Calculated properties

monoclinic HfO2 [P2_1/c, No. 14], Te on the O site (Te_O), on the O site with 3 Hf neighbours at a mean 2.08 Å, net spin 0 μB at charge 0 and 1 μB at charge -1 | r2SCAN (remark: from an extrapolated curve; such barriers missed their lab check, and real ones can be far lower) | classical thermal barrier for electron capture from the 1D configuration-coordinate model, starting charge state 0: 0.13 eV | Eb (Marcus), electron capture, q = 0: 0.15 eV